Calculated properties

[r²SCAN+U] WFeHg2O6 in P-1, No. 2: density = 7.31 g/cm³, energy above competing phases = 64 meV/atom
[r2SCAN meta-GGA] AcCuOS in P4/nmm, No. 129: formation energy = -2.2 eV/atom